Q: What does r²SCAN give for an O atom (bonded to 4 In; 2.91 Å from the defect) at an O vacancy (charge 0; the missing O was bonded to 3 In and 1 Ga; nearest metals In at 1.5 Å, In at 2.4 Å, Ga at 2.5 Å, In at 2.6 Å and In at 2.8 Å) in amorphous InGaO_x (In/Ga = 3/1) (remark: such values missed their lab check; a learned potential made the glass; it may ionize in a larger cell; includes a lasting rearrangement of the glass)?
A: The ¹⁷O quadrupole coupling constant (C_Q) is -3.91 MHz and the asymmetry ηQ of the quadrupole coupling tensor is 0.83.

Q: What does r²SCAN-D4//ωB97X-D3(BJ) give for the gas-phase dissociative ionization e⁻ + ZrPh(OMe)3 → ZrPh(OMe)2⁺ (rearranged) + OCH3 + 2 e⁻ (remark: not checked against measurements)?
A: The Eth (thermochemical, 0 K) is 10.38 eV.